aluminum at the Σ5 (001) twist grain boundary in face-centered cubic rhodium, most compressed Rh substitutional site, solute coverage 1/0.72 nm⁻² | DFT-r2SCAN (remark: this method missed its lab check) | segregation energy relative to a substitutional site in bulk Rh (negative = favorable segregation): -0.02 eV